DFT (r2SCAN) run on orthorhombic Ba2 Cu1 O8 Pt1 Y2 in Pnma, No. 62 finished: NN Cu–O separation = 1.97 Å, NN Pt–O separation = 2.02 Å, NN Y–O separation = 2.24 Å, NN Ba–O separation = 2.63 Å